Q: What does DFT-PBEsol give for the point defect Va<sub>O</sub><sup>×</sup> (next to 1 Hf, 1 Ti and 1 Zr) in HfZr<sub>2</sub>TiO<sub>8</sub> (space group C2/m) (36-atom cell, from the pure elements)?
A: The E<sub>form</sub> is 6.28 eV.